Calculated properties

linear response in r2SCAN predicts that Ti2MoAl intermetallic [#225] has an electron-phonon mass enhancement parameter λ at the r2SCAN level of 0.41.
linear response in r2SCAN predicts that LaGa2 intermetallic [#191] has an electron-phonon mass enhancement parameter λ at the r2SCAN level of 0.71.